Calculated properties

bare Cu(111) vs. amorphous Si3N4 (4.3 nm⁻² NH2, 4.3 nm⁻² NH), initial uptake of tetrakis(dimethylamido)zirconium with no inhibitor, precursor at 10 Pa by transition-state theory on optB88-vdW//r2SCAN+rVV10 (no better than guessing on published processes) (remark: r2SCAN+rVV10 missed its lab check on sticking probabilities; first steps on ideal surfaces, not a film's selectivity; one patch of a glass that a learned potential made; the slab has a lower form; this approach missed its lab check on selectivity; uptake on Cu(111) may be too high) => log10 uptake rate on Cu(111) minus log10 uptake rate on Si3N4 at 150 °C 0.1, log10 uptake rate on Cu(111) minus log10 uptake rate on Si3N4 at 250 °C 1.4, log10 uptake rate on Cu(111) minus log10 uptake rate on Si3N4 at 350 °C 2.0